Formula	Symmetry	Functional	Result
AlLa₂O₆Sc	R3̄	r²SCAN	density 6.14 g/cm³; energy above competing phases 19 meV/atom; cohesive energy 6.96 eV/atom
Co₄LuY	P3̄m1	r²SCAN	density 9.09 g/cm³; energy above competing phases 30 meV/atom; cohesive energy 4.70 eV/atom; states at Fermi level 0.73 per eV per atom